DFT results

Formula & System & Theory & Remark & Result \\
\hline
gaseous FeI2(CO)⁺ & quartet, rearranged, cation of: carbonyldiiodoiron & ωB97X-D3(BJ) & - & Hirshfeld charge on the Fe atom 0.41 e; Hirshfeld charge on each I atom 0.16 e; Hirshfeld spin population on the Fe atom 3.51; Hirshfeld spin population on each I atom -0.28 \\
gaseous FeBr(CO)3 & name: bromotricarbonyliron & ωB97X-D3(BJ) & a ground state's spin is unsure & Hirshfeld charge on the Fe atom 0.09 e; Hirshfeld charge on the Br atom -0.25 e; least positive Hirshfeld charge on one carbonyl ligand 0.00 e; most positive Hirshfeld charge on one carbonyl ligand 0.08 e; Hirshfeld spin population on the Fe atom 1.11; Hirshfeld spin population on the Br atom -0.01 \\